Ca₃MnGa₃Ge₂ (P6̄2m) / DFT (r2SCAN) / zz component of the Ca electric-field-gradient tensor in its principal axis system 1.58 ×10²¹ V/m² / EFG asymmetry parameter η at the Ca site 0.71 / modulus of the calcium nuclear quadrupole coupling e²Qq/h 1.56 MHz / maximum calcium nuclear quadrupole resonance (NQR) frequency 0.316 MHz / zz component of the Mn electric-field-gradient tensor in its principal axis system -3.67 ×10²¹ V/m² / EFG asymmetry parameter η at the Mn site 0.29
AgAuSe₄ (P2₁/m) / r²SCAN+rVV10 / silver 4d occupation number per atom 9.8 / Ag 4d-band center vs. E_F (occupied states) -4.06 eV / gold 5d occupation number per atom 9.3 / Au 5d-band center vs. E_F (occupied states) -5.06 eV / selenium 4p occupation number per atom 4.3 / Se 4p-band center vs. E_F (occupied states) -3.71 eV
Rh₃Pt₅ (P4/mmm) / r²SCAN + spin-orbit coupling / MAE density 1.70 MJ/m³ / magneto-crystalline anisotropy energy E_MCA 0.42 meV per magnetic atom / magnetic anisotropy field H_K 20 T / magnetic hardness parameter 6.89 / theoretical maximum energy product 9 kJ/m³ / total spin magnetisation (μ₀M_spin) 0.21 T
TlLa₂NiO₆ (P2₁/c) / r²SCAN+U / thallium 6s occupation number per atom 0.7 / DOS-weighted average of E − E_VBM over occupied Tl 6s states -6.27 eV / thallium 6p occupation number per atom 0.7 / DOS-weighted average of E − E_VBM over occupied Tl 6p states -3.56 eV / lanthanum 5d occupation number per atom 1.1 / DOS-weighted average of E − E_VBM over occupied La 5d states -3.03 eV
Pd₄CuAl (C2/m) / DFT (r2SCAN) / shortest Pd–Al bond length 2.55 Å / shortest Pd–Cu bond length 2.57 Å
Ca₂Pt₄Sn₃Sb (P4̄m2) / DFT (r2SCAN) / volume-normalized absorption cross section of a small nanosphere in water (400–700 nm) 29 μm²/μm³ / volume-normalized absorption cross section of a small nanosphere in water (700–1350 nm) 4.7 μm²/μm³
RbBaCrCl₆ (P3̄1c) / r²SCAN+U+rVV10 / rubidium 4p occupation number per atom 6.0 / DOS-weighted average of E − E_VBM over occupied Rb 4p states -8.55 eV / barium 5p occupation number per atom 6.0 / DOS-weighted average of E − E_VBM over occupied Ba 5p states -10.77 eV / chromium 3d occupation number per atom 4.4 / DOS-weighted average of E − E_VBM over occupied Cr 3d states -1.76 eV
La₂NiAl₇Ge₄ (P4̄2₁m) / DFT (r2SCAN) / resistivity × MFP, worst axis 156 ×10⁻¹⁶ Ω m²